{"formula": "AgAlCl₄", "sg": "I4̄, no. 82", "xc": "PBEsol", "lowest ω_opt(Γ) (< 0 if imaginary) [cm^-1]": 33.45, "average electronic part of the relative permittivity": 2.850, "polarization-averaged long-wavelength refractive index": 1.688, "birefringence (ne − no)": 0.025}
{"formula": "Cs₃RbPd₂Te₄", "sg": "C2, no. 5", "xc": "r2SCAN", "remark": "doubtful", "polarization-averaged long-wavelength refractive index": 2.552}
{"formula": "MgCdHg₂S₄", "sg": "P3m1, no. 156", "xc": "r2SCAN", "harmonic average of the effective mass of holes over crystal directions [m0]": 0.282}
{"formula": "LaPdGa₃", "sg": "I4mm, no. 107", "xc": "r2SCAN", "volumetric mass density [g/cm^3]": 7.537, "average distance from each atom to its closest neighbor [Å]": 2.641, "a [Å]": 4.356, "unit cell dimension c [Å]": 10.56, "average Pd-site bond length (5 nearest neighbors) [Å]": 2.498}
{"formula": "Sn₂HfS₂Se₄", "sg": "P3m1, no. 156", "xc": "rVV10", "C33 [GPa]": 35.57, "C44 [GPa]": 8.23, "Voigt-Reuss-Hill Poisson ratio ν_VRH": 0.270}
{"formula": "AlGa₃Si₂O₁₀", "sg": "Pnn2, no. 34", "xc": "PBEsol", "average volume per atom [Å3/atom]": 11.5}
{"formula": "MgMnPt₂", "sg": "Cmmm, no. 65", "xc": "BEEF-vdW", "computed bandgap [eV]": 0.00}
{"formula": "LaInAlGe2", "sg": "P3m1", "xc": "PET-OMAD-S (machine-learned potential)", "bulk modulus K [GPa]": 63}
{"formula": "In₂Al₅As₄Bi₃", "sg": "R3m, no. 160", "case": "uniaxially strained by +1.6% along [11̄00]", "xc": "HSE06", "average volume per atom [Å3/atom]": 28.4}
{"formula": "Li5Pd", "sg": "P-62m", "xc": "vdW-DF3-opt2", "mean density of states in a window of roughly ±0.2 eV centred on EF [states/eV per atom]": 0.340}
{"formula": "Ti₅W₄", "sg": "P3̄m1, no. 164", "xc": "PET-MAD-S 1.6 (machine-learned potential)", "remark": "without LO-TO splitting", "highest optical phonon frequency at Γ [cm^-1]": 252}
{"formula": "PbO2", "sg": "Pnma", "xc": "PBEsol", "lowest ω_opt(Γ) (< 0 if imaginary) [cm^-1]": 49.72}